DFT results

Q: What does r2SCAN + SOC give for valence-band holes in Lu2MoO6 (C2/c)?
A: The thermoelectric power at 900 K and a carrier density of 1e+18 cm⁻³ is 727 uV/K, the thermoelectric power at 900 K and a carrier density of 1e+19 cm⁻³ is 529 uV/K, the thermoelectric power at 900 K and a carrier density of 1e+20 cm⁻³ is 330 uV/K and the thermoelectric power at 900 K and a carrier density of 1e+21 cm⁻³ is 130 uV/K.

Q: What does r2SCAN + SOC give for valence-band holes in BaTe2O6 (Cmcm)?
A: The thermoelectric power at 900 K and a carrier density of 1e+18 cm⁻³ is 799 uV/K, the thermoelectric power at 900 K and a carrier density of 1e+19 cm⁻³ is 601 uV/K, the thermoelectric power at 900 K and a carrier density of 1e+20 cm⁻³ is 403 uV/K and the thermoelectric power at 900 K and a carrier density of 1e+21 cm⁻³ is 206 uV/K.

Q: What does HSE06 + SOC give for electrons in ZnZrO3 (R-3c)?
A: The thermoelectric power at 900 K and a carrier density of 1e+18 cm⁻³ is -555 uV/K, the thermoelectric power at 900 K and a carrier density of 1e+19 cm⁻³ is -359 uV/K, the thermoelectric power at 900 K and a carrier density of 1e+20 cm⁻³ is -180 uV/K and the thermoelectric power at 900 K and a carrier density of 1e+21 cm⁻³ is -109 uV/K.

Task: estimate the r2SCAN + SOC result for mobile electrons in stannite-type CZTSe (remark: The undoped crystal's own electrons and holes change the coefficient by 10 μV/K or more up to 10¹⁸ per cm³ at 300 K, up to 10¹⁹ at 600 K and up to 10²⁰ at 900 K, and the second set's often at heavier doping and lower temperature too. Those values hang on the gap, and on giving electrons and holes the same relaxation time. r2SCAN usually makes a gap too narrow. HSE06 gives these bands a gap of 0.57 eV).
Answer: thermoelectric power at 900 K and a carrier density of 1e+18 cm⁻³ -60 uV/K, thermoelectric power at 900 K and a carrier density of 1e+19 cm⁻³ -81 uV/K and thermoelectric power at 900 K and a carrier density of 1e+20 cm⁻³ -140 uV/K

Q: What does r2SCAN + SOC give for valence-band holes in Na2CrO4 (sodium chromate) (Cmcm)?
A: The thermoelectric power at 900 K and a carrier density of 1e+18 cm⁻³ is 839 uV/K, the thermoelectric power at 900 K and a carrier density of 1e+19 cm⁻³ is 640 uV/K, the thermoelectric power at 900 K and a carrier density of 1e+20 cm⁻³ is 442 uV/K and the thermoelectric power at 900 K and a carrier density of 1e+21 cm⁻³ is 248 uV/K.

Q: What does HSE06 + SOC give for mobile electrons in KScS2 (R-3m)?
A: The thermoelectric power at 900 K and a carrier density of 1e+18 cm⁻³ is -714 uV/K, the thermoelectric power at 900 K and a carrier density of 1e+19 cm⁻³ is -516 uV/K, the thermoelectric power at 900 K and a carrier density of 1e+20 cm⁻³ is -320 uV/K and the thermoelectric power at 900 K and a carrier density of 1e+21 cm⁻³ is -143 uV/K.

Task: estimate the r2SCAN + SOC result for mobile electrons in Ag2AuAlF6 (C2/m).
Answer: thermoelectric power at 900 K and a carrier density of 1e+18 cm⁻³ -686 uV/K, thermoelectric power at 900 K and a carrier density of 1e+19 cm⁻³ -488 uV/K, thermoelectric power at 900 K and a carrier density of 1e+20 cm⁻³ -293 uV/K and thermoelectric power at 900 K and a carrier density of 1e+21 cm⁻³ -120 uV/K

Task: estimate the HSE06 + SOC result for valence-band holes in KNbF6 (potassium hexafluoroniobate) (P4_2/mcm) (remark: The holes are so heavy that they may hop rather than move in bands, which the calculation assumes).
Answer: thermoelectric power at 900 K and a carrier density of 1e+18 cm⁻³ 926 uV/K, thermoelectric power at 900 K and a carrier density of 1e+19 cm⁻³ 728 uV/K, thermoelectric power at 900 K and a carrier density of 1e+20 cm⁻³ 529 uV/K and thermoelectric power at 900 K and a carrier density of 1e+21 cm⁻³ 333 uV/K

Q: What does r2SCAN + SOC give for valence-band holes in Na2HPO4 (disodium hydrogen phosphate) (P2_1/c) (remark: The holes are so heavy that they may hop rather than move in bands, which the calculation assumes)?
A: The thermoelectric power at 900 K and a carrier density of 1e+18 cm⁻³ is 869 uV/K, the thermoelectric power at 900 K and a carrier density of 1e+19 cm⁻³ is 670 uV/K, the thermoelectric power at 900 K and a carrier density of 1e+20 cm⁻³ is 472 uV/K and the thermoelectric power at 900 K and a carrier density of 1e+21 cm⁻³ is 273 uV/K.

Task: estimate the HSE06 + SOC result for holes in HgCdTe2 (I-42d).
Answer: thermoelectric power at 900 K and a carrier density of 1e+18 cm⁻³ 27 uV/K, thermoelectric power at 900 K and a carrier density of 1e+19 cm⁻³ 378 uV/K, thermoelectric power at 900 K and a carrier density of 1e+20 cm⁻³ 210 uV/K and thermoelectric power at 900 K and a carrier density of 1e+21 cm⁻³ 81 uV/K

Q: What does r2SCAN + SOC give for holes in Ga2Te3 (Imm2) (remark: The undoped crystal's own electrons and holes change the coefficient by 10 μV/K or more up to 10¹⁸ per cm³ at 600 K and up to 10¹⁹ at 900 K, and the second set's often at heavier doping and lower temperature too. Those values, of which some even have their sign reversed, hang on the gap, and on giving electrons and holes the same relaxation time. r2SCAN usually makes a gap too narrow. HSE06 gives these bands a gap of 0.92 eV)?
A: The thermoelectric power at 900 K and a carrier density of 1e+18 cm⁻³ is -110 uV/K, the thermoelectric power at 900 K and a carrier density of 1e+19 cm⁻³ is 177 uV/K, the thermoelectric power at 900 K and a carrier density of 1e+20 cm⁻³ is 244 uV/K and the thermoelectric power at 900 K and a carrier density of 1e+21 cm⁻³ is 72 uV/K.

Task: estimate the HSE06 + SOC result for valence-band holes in CaTeO4 (calcium tellurate) (Pbcn).
Answer: thermoelectric power at 900 K and a carrier density of 1e+18 cm⁻³ 852 uV/K, thermoelectric power at 900 K and a carrier density of 1e+19 cm⁻³ 653 uV/K, thermoelectric power at 900 K and a carrier density of 1e+20 cm⁻³ 455 uV/K and thermoelectric power at 900 K and a carrier density of 1e+21 cm⁻³ 260 uV/K

Q: What does r2SCAN + SOC give for mobile electrons in Li2AgSn2 (I4_1/amd) (remark: The undoped crystal's own electrons and holes change the coefficient by 10 μV/K or more up to 10²¹ per cm³ at 300 K, up to 10²¹ at 600 K and up to 10²¹ at 900 K, and the second set's often at heavier doping and lower temperature too. Those values, of which some even have their sign reversed, hang on the overlap, and on giving electrons and holes the same relaxation time. r2SCAN can close a real gap)?
A: The thermoelectric power at 900 K and a carrier density of 1e+18 cm⁻³ is 14 uV/K, the thermoelectric power at 900 K and a carrier density of 1e+19 cm⁻³ is 14 uV/K, the thermoelectric power at 900 K and a carrier density of 1e+20 cm⁻³ is 14 uV/K and the thermoelectric power at 900 K and a carrier density of 1e+21 cm⁻³ is 15 uV/K.

Q: What does r2SCAN + SOC give for mobile electrons in BaAu2F12 (P-4m2)?
A: The thermoelectric power at 900 K and a carrier density of 1e+18 cm⁻³ is -773 uV/K, the thermoelectric power at 900 K and a carrier density of 1e+19 cm⁻³ is -575 uV/K, the thermoelectric power at 900 K and a carrier density of 1e+20 cm⁻³ is -377 uV/K and the thermoelectric power at 900 K and a carrier density of 1e+21 cm⁻³ is -181 uV/K.

Q: What does HSE give for valence-band holes in RbDyS2 (R-3m)?
A: The thermoelectric power at 900 K and a carrier density of 1e+18 cm⁻³ is 715 uV/K, the thermoelectric power at 900 K and a carrier density of 1e+19 cm⁻³ is 517 uV/K, the thermoelectric power at 900 K and a carrier density of 1e+20 cm⁻³ is 322 uV/K and the thermoelectric power at 900 K and a carrier density of 1e+21 cm⁻³ is 150 uV/K.

Task: estimate the r2SCAN + SOC result for mobile electrons in In4SnS8 (stannum indium sulfide) (R3m) (remark: The undoped crystal's own electrons and holes change the coefficient by 10 μV/K or more up to 10¹⁸ per cm³ at 900 K, and the second set's often at heavier doping and lower temperature too. Those values hang on the gap, and on giving electrons and holes the same relaxation time. r2SCAN usually makes a gap too narrow. HSE06 gives these bands a gap of 1.26 eV).
Answer: thermoelectric power at 900 K and a carrier density of 1e+18 cm⁻³ -337 uV/K, thermoelectric power at 900 K and a carrier density of 1e+19 cm⁻³ -222 uV/K and thermoelectric power at 900 K and a carrier density of 1e+20 cm⁻³ -85 uV/K

Q: What does r2SCAN + SOC give for valence-band holes in HgGeS (Pmmn) (remark: The undoped crystal's own electrons and holes change the coefficient by 10 μV/K or more up to 10²⁰ per cm³ at 300 K, up to 10²⁰ at 600 K and up to 10²⁰ at 900 K, and the second set's often at heavier doping and lower temperature too. Those values, of which some even have their sign reversed, hang on the overlap, and on giving electrons and holes the same relaxation time. r2SCAN can close a real gap. HSE06 gives these bands no gap)?
A: The thermoelectric power at 900 K and a carrier density of 1e+18 cm⁻³ is -23 uV/K, the thermoelectric power at 900 K and a carrier density of 1e+19 cm⁻³ is -21 uV/K, the thermoelectric power at 900 K and a carrier density of 1e+20 cm⁻³ is -3 uV/K and the thermoelectric power at 900 K and a carrier density of 1e+21 cm⁻³ is 52 uV/K.

Task: estimate the HSE06 + SOC result for holes in C5H12CuIN2S (P-1).
Answer: thermoelectric power at 900 K and a carrier density of 1e+18 cm⁻³ 778 uV/K, thermoelectric power at 900 K and a carrier density of 1e+19 cm⁻³ 579 uV/K, thermoelectric power at 900 K and a carrier density of 1e+20 cm⁻³ 381 uV/K and thermoelectric power at 900 K and a carrier density of 1e+21 cm⁻³ 179 uV/K

Task: estimate the r2SCAN + SOC result for valence-band holes in Ba(AsF6)2 (barium hexafluoroarsenate) (P1) (remark: The holes are so heavy that they may hop rather than move in bands, which the calculation assumes).
Answer: thermoelectric power at 900 K and a carrier density of 1e+18 cm⁻³ 901 uV/K, thermoelectric power at 900 K and a carrier density of 1e+19 cm⁻³ 703 uV/K, thermoelectric power at 900 K and a carrier density of 1e+20 cm⁻³ 504 uV/K and thermoelectric power at 900 K and a carrier density of 1e+21 cm⁻³ 306 uV/K

Q: What does r2SCAN + SOC give for mobile electrons in ordered In2.5Ga0.5F4 (I-4)?
A: The thermoelectric power at 900 K and a carrier density of 1e+18 cm⁻³ is -688 uV/K, the thermoelectric power at 900 K and a carrier density of 1e+19 cm⁻³ is -490 uV/K, the thermoelectric power at 900 K and a carrier density of 1e+20 cm⁻³ is -293 uV/K and the thermoelectric power at 900 K and a carrier density of 1e+21 cm⁻³ is -108 uV/K.

Task: estimate the HSE06 + SOC result for valence-band holes in WO3 (tungsten trioxide) (P4/nmm).
Answer: thermoelectric power at 900 K and a carrier density of 1e+18 cm⁻³ 755 uV/K, thermoelectric power at 900 K and a carrier density of 1e+19 cm⁻³ 557 uV/K, thermoelectric power at 900 K and a carrier density of 1e+20 cm⁻³ 358 uV/K and thermoelectric power at 900 K and a carrier density of 1e+21 cm⁻³ 164 uV/K

Q: What does r2SCAN + SOC give for electrons in K3AlF6 (Fm-3m)?
A: The thermoelectric power at 900 K and a carrier density of 1e+18 cm⁻³ is -560 uV/K, the thermoelectric power at 900 K and a carrier density of 1e+19 cm⁻³ is -363 uV/K and the thermoelectric power at 900 K and a carrier density of 1e+20 cm⁻³ is -177 uV/K.

Task: estimate the r2SCAN + SOC result for valence-band holes in CaBi2ZrO6 (R3) (remark: The holes are so heavy that they may hop rather than move in bands, which the calculation assumes).
Answer: thermoelectric power at 900 K and a carrier density of 1e+18 cm⁻³ 862 uV/K, thermoelectric power at 900 K and a carrier density of 1e+19 cm⁻³ 664 uV/K, thermoelectric power at 900 K and a carrier density of 1e+20 cm⁻³ 466 uV/K and thermoelectric power at 900 K and a carrier density of 1e+21 cm⁻³ 267 uV/K

Q: What does r2SCAN + SOC give for valence-band holes in Sb2Te3 (antimony telluride) (C2/m) (remark: The undoped crystal's own electrons and holes change the coefficient by 10 μV/K or more up to 10¹⁹ per cm³ at 600 K and up to 10²⁰ at 900 K, and the second set's often at heavier doping and lower temperature too. Those values, of which some even have their sign reversed, hang on the gap, and on giving electrons and holes the same relaxation time. r2SCAN usually makes a gap too narrow. HSE06 gives these bands a gap of 0.38 eV)?
A: The thermoelectric power at 900 K and a carrier density of 1e+18 cm⁻³ is -36 uV/K, the thermoelectric power at 900 K and a carrier density of 1e+19 cm⁻³ is 38 uV/K, the thermoelectric power at 900 K and a carrier density of 1e+20 cm⁻³ is 212 uV/K and the thermoelectric power at 900 K and a carrier density of 1e+21 cm⁻³ is 97 uV/K.